First-principles data

Compound & Space group & System & Functional & Result \\
\hline
sodium aluminum double tungstate & P-3m1, #164 & at the lattice parameters of InAlW$_{2}$O$_{8}$ & GGA-PBEsol & theoretical bandgap 4.51 eV \\
Pd$_{3}$Co$_{2}$In$_{2}$ & C2/m, #12 & under biaxial strain of -3% in the (100) plane & GGA-PBEsol & atomic volume 14.6 Å3/atom \\
Hf$_{3}$CrAl$_{2}$C$_{2}$ & P3m1, #156 & at the lattice parameters of Ti$_{3}$CrAl$_{2}$C$_{2}$ & rSCAN & mean density of states in a window of roughly ±0.2 eV centred on E$_{F}$ 0.366 states/eV per atom \\
NbIrSi & F-43m, #216 & - & HSE06 hybrid DFT & Hill-averaged Poisson ratio 0.309; polycrystalline longitudinal elastic wave velocity v$_{l}$ 5.945 km s⁻¹; polycrystalline transverse sound velocity 3.123 km s⁻¹; θ$_{D}$ from elastic constants 403.9 K \\
HRhS$_{2}$ & Pmn2$_{1}$, #31 & under biaxial strain of +0.8% in the (010) plane & DFT-LDA & atomic volume 14.9 Å3/atom \\
TiRh2Al5 & Cm & +0.8% uniaxial strain along [001] & r2SCAN+D3(BJ) & atomic volume 14.6 Å3/atom \\
Cu2ScInO4 & R-3m & - & SevenNet-l3i5 (machine-learned potential) & elastic constant C$_{44}$ 18.78 GPa; Hill-averaged Poisson ratio 0.364; polycrystalline longitudinal elastic wave velocity v$_{l}$ 5.713 km s⁻¹; polycrystalline transverse sound velocity 2.640 km s⁻¹; θ$_{D}$ from elastic constants 370.8 K \\
ordered NaInS$_{1.5}$Te$_{0.5}$ & C2, #5 & - & GGA-PBEsol & average distance from the Na site to its 4 nearest neighbors 2.862 Å \\
Co$_{3}$Ge$_{2}$S$_{2}$ & R-3m, #166 & [0001], [1-100] shear strain component = +2.25% & GGA-PBEsol & mean density of states in a window of roughly ±0.2 eV centred on E$_{F}$ 0.633 states/eV per atom; spin polarization near E$_{F}$ 13.32 %; maximum site-projected spin moment 0.149 μ_B; strain energy per atom 1.613 meV per atom; shearing stress (τ) 1.717 GPa \\
MnSnNi$_{6}$ & P4/mmm, #123 & - & r2SCAN meta-GGA & optical reflectance for 589 nm light 62.05 %; index of refraction at 589 nm 2.800; optical constant k at λ = 589 nm 3.883; index of refraction at 193 nm 1.301; optical constant k at λ = 193 nm 1.862 \\
KNaMnCl$_{6}$ & C2, #5 & parallel spin configuration & GGA-PBEsol & net spin moment 0.33 Bohr magnetons per atom \\
Ga$_{2}$SSe$_{2}$ & C2/m, #12 & - & TASK & theoretical bandgap 0.97 eV \\
Au3In & Pmmn & +2.25% shear strain between [010] and [100] & r2SCAN meta-GGA & mean density of states in a window of roughly ±0.2 eV centred on E$_{F}$ 0.292 states/eV per atom; strain energy per atom 1.053 meV per atom; shearing stress (τ) 0.737 GPa \\
LaPdIn$_{4}$Ga$_{2}$ & P4/mmm, #123 & - & SevenNet-0 (machine-learned potential) & lowest q = 0 optical phonon frequency ν$_{opt}$ (minus sign if imaginary) 30.62 cm-1 \\
NaInS2 & I-42d & - & GGA-PBEsol & electron effective mass m* 0.27 m_0 \\
Ni$_{2}$Se$_{3}$ & R-3, #148 & - & r2SCAN meta-GGA & mean density of states in a window of roughly ±0.2 eV centred on E$_{F}$ 0.574 states/eV per atom \\